DFT results

At the HISS level, Ti$_{2}$Tl [I4/mmm, no. 139] shows a volume per atom of 18.2 Å³/atom.
According to BEEF-vdW, Ti4Cr4C3N [I4mm] has a calculated bandgap of 0.00 eV.